DFT results

Formula & Functional & Remark & γ_GB [J m⁻²] & Interface excess volume per area [Å] \\
\hline
Σ35 (513)[11-2] symmetric tilt grain boundary in bcc W & r2SCAN & this method missed its lab check & 2.92 & 0.36 \\